DFT results

## ordered SrSe2.5S0.5 in P1, No. 1
HSE06 hybrid DFT results
remark: doubtful: it includes the strain energy of another functional's geometry
alloy formation enthalpy from the Pc parent compounds SrSe3 and SrS3: 18.67 meV atom⁻¹

## Sr2SeS5 in P1
Hartree-Fock results
remark: doubtful: it includes the strain energy of another functional's geometry
alloy formation enthalpy from the Pc parent compounds SrSe3 and SrS3: 7.087 meV atom⁻¹